{"formula": "vysotskite (palladium(II) sulfide)", "case": "electrons", "xc": "r²SCAN + spin-orbit coupling", "remark": "The undoped crystal's own electrons and holes change the coefficient by 10 μV/K or more up to 10¹⁸ per cm³ at 300 K, up to 10¹⁹ at 600 K and up to 10²⁰ at 900 K, and the second set's often at heavier doping and lower temperature too. Those values hang on the gap, and on giving electrons and holes the same relaxation time. r2SCAN usually makes a gap too narrow. HSE06 gives these bands a gap of 0.87 eV", "S at carrier concentration 1e+18 cm⁻³ and T = 900 K [μV K⁻¹]": -103, "S at carrier concentration 1e+19 cm⁻³ and T = 900 K [μV K⁻¹]": -107, "S at carrier concentration 1e+20 cm⁻³ and T = 900 K [μV K⁻¹]": -123}
{"formula": "Ni2NbBO6", "sg": "Pnma", "case": "absolute temperature 600 K", "xc": "r²SCAN+U", "lattice heat conductivity [W m⁻¹ K⁻¹]": 4.7, "lattice thermal conductivity κl in the absence of isotopic disorder [W m⁻¹ K⁻¹]": 4.7, "lattice thermal conductivity of a polycrystal with 100 nm grains [W m⁻¹ K⁻¹]": 3.5, "thermal diffusivity α (lattice only) [mm²/s]": 1.2, "isochoric heat capacity per unit volume [MJ/(m³ K)]": 3.76, "anharmonic phonon linewidth as a percentage of phonon frequency (weighted by heat capacity)": 3.3}
{"formula": "CoTeO4", "sg": "P21/c", "case": "absolute temperature 600 K", "xc": "r²SCAN+U", "a-axis lattice thermal conductivity of a single 100 nm grain [W m⁻¹ K⁻¹]": 4.6, "κL along b in a single 100 nm grain [W m⁻¹ K⁻¹]": 5.5, "phonon thermal conductivity in the c direction inside one 100 nm grain [W m⁻¹ K⁻¹]": 7.0}
{"formula": "copper scandium zirconium sulfide (CuScZrS4)", "sg": "Imma", "xc": "r2SCAN", "⟨ωph⟩ [1/cm]": 213, "TD derived from the average phonon frequency [K]": 409, "largest gap in the phonon spectrum [1/cm]": 0, "zero-point energy [meV per atom]": 39.7, "specific heat at constant volume at 298 K [J/(g K)]": 0.482}